Computed values

Within DFT-HSE06, V_O–N complex near the a-SiO2/a-InGaZnO4 interface (within non-crystalline SiO2, 5.6 Å from interface no. 1) (remark: one site in one model; the passivant doesn't stay bonded at the defect; includes a wider rearrangement of the stack; an unsure charge correction; its depth differs with its charge; this method missed its lab check) is found to have a (+5/+3) charge transition level above the VBM of amorphous InGaZnO4 of 0.32 eV.